Simulation summary

compound	space group	method	electronic DOS in a window of about ±0.4 eV centered on the Fermi energy [states/eV per atom]
Nb2Hf3C5	R-3m	r2SCAN meta-GGA	0.263